Calculated properties

| Compound | Case | Functional | Remark | Result |
|---|---|---|---|---|
| hydrogenated a-SiC containing 42 atom % H (Si40C44H60 supercell) | reaction Si-Si + NH3 → Si-NH2 + H-Si of one molecule with one Si-Si bond, at one 2.39 Å bond picked for a low transition state, with the attacked Si bonded to 2 C and 2 Si, and the leaving Si to 1 H, 2 C and 1 Si at angles of 98°, 116° and 116° to the bond | PBE0-D3(BJ) on r2SCAN+rVV10 geometries | barely checked against measurements; the glass is a bond-switching model; probably about 0.2 eV too low, to judge by coupled cluster on molecules | transition-state energy relative to the gas-phase molecule and pristine glass 1.47 eV; transition-state energy above the molecule's lowest state beside the bond 1.55 eV |
| C2H4 on Si(110) terminated by one H atom per surface Si atom | not dissociated, surface concentration 0.80E14 cm-2 | rev-vdW-DF2//r2SCAN+rVV10 | not checked against measurements; at best metastable, as a reacted form is lower in r2SCAN+rVV10 | adsorption energy E_ads (negative = exothermic) -0.16 eV |